[PBEsol] bare Ru(0001), band of the skeletal bend at CH bonded to two C and Ru (mixed with the bend of CH bonded to two C and Ru; skeletal bend at Ru bonded to two C and 9 Ru; the higher in wavenumber of 2 such; one mode per cell) at the reacting site after the step C5H5* → C5H4* + H* (earlier: Cp is adsorbed alone), 1.0 nm² cell (remark: such values missed their lab check in r2SCAN+rVV10; the product may have lower forms): harmonic wavenumber = 749 cm-1
[rev-vdW-DF2] bare AlN(10-10), ordered monolayer of the carboxylic acid C13H10O2 (R-COOH → RCOO* + H*, R = biphenyl-4-yl, H* on a surface anion), 2.59 molecules per nm², 2 per cell (remark: not checked against measurements): reaction energy per molecule (from the uncoated surface and the gas, negative if favourable) = -5.10 eV, reaction energy per area (from the uncoated surface and the gas, negative if favourable) = -13.2 eV/nm²